First-principles data

Compound & Case & Method & Remark & Segregation energy E$_{seg}$ referenced to the lowest-energy site in bulk CuAl$_2$ (negative = favorable) [eV] \\
\hline
C_i at the asymmetric 31° ($\bar{5}$ $\bar{3}$ 4)/($\bar{3}$ 2 1) GB in θ-CuAl$_2$ & rank 3 among 95 sites, lowest MLIP energy first, solute density 0.91 nm⁻² & PBEsol & not checked against measurements & -0.47 \\